Simulation summary

One impact of a neutral 25 eV Ar atom on (100)-oriented Si$_{0.5}$Ge$_{0.5}$ (2×1 surface reconstruction, termination of 1 Cl/dimer atom) (incident along the normal, on a line that passes 0.53 Å from Cl 2.0 Å above the top and 1.22 Å from Ge at the top, slab at 0 K) was studied in PBEsol on r2SCAN geometries (remark: not checked against measurements; one trajectory, not a mean), where its net energy change of the relaxed slab plus any departed species at rest, relative to the pristine slab and the free projectile equals 3.81 eV.